| formula | symmetry | theory | E_form [eV atom⁻¹] |
|---|---|---|---|
| BiB3O6 | Pna21 | r2SCAN | -2.29 |